DFT results

rhombohedral C4GePb5 [R3m, #160] | r2SCAN+rVV10 | density 9.260 g cm⁻³ | average distance from each atom to its closest neighbor 2.333 Å | lattice parameter a 3.831 Å | lattice parameter c 48.95 Å | Pb-site bond distance averaged over the first neighbor shell 2.320 Å